* SrAg2Se2 in P-3m1, (10-11) surface: r²SCAN+rVV10 ionization energy 4.62 eV
* GaSiTe in #166: r²SCAN+D4 formation energy -0.26 eV per atom
* zirconium germanate (ZrGeO4) in #141: DFT-r2SCAN theoretical band gap 5.12 eV
* Ta7S12 in #12: r²SCAN+rVV10 theoretical band gap 0.00 eV
* CoMn3Si4 in #146, j: 1.1, double counting: fixed, bands: r2scan, kelvin: 600: r²SCAN+DMFT at 600 K with J = 1.1 eV and a fixed double counting, paramagnetic, with an assumed rate for phonons paramagnet's resistivity at 600 K by DMFT 248 μΩ cm
* Al2Mo3Si4 in #21: DFT-r2SCAN shear modulus 146 GPa, Young's modulus 352 GPa
* Au5Pt4 in #139: DFT-r2SCAN volume 16.4 Å³ per atom
* T2-Nb5SiB2: DFT-r2SCAN root-mean-square Fermi velocity 3.81 10⁵ m/s, plasma frequency along a 3.20 eV, plasma frequency along b 3.20 eV, plasma frequency along c 2.95 eV